{"formula": "amorphous InGaZnO4 generated with a cooling rate of 270 K/ps", "case": "O atom (bonded to 2 In and 1 Zn; 3.45 Å from the defect) at an O vacancy holding one H (charge -1; as H on metal; the missing O was bonded to 1 In and 3 Zn; nearest metals In at 1.6 Å, In at 1.8 Å, Zn at 2.0 Å, Zn at 3.6 Å and In at 3.9 Å)", "xc": "r2SCAN", "remark": "not checked against measurements; a learned potential made the glass; metals trap two of the electrons, and in HSE06 such forms are almost never as stable as charge +1; includes a lasting rearrangement of the glass; without the cell's charged background, about 0.2 eV higher per unit of positive charge; with the core hole its sign may differ", "initial-state O 1s core-level shift (CLS) from the mean O binding energy in the defect-free film [eV]": -0.08, "change in the atom's initial-state O 1s binding energy on introducing the defect [eV]": 0.11}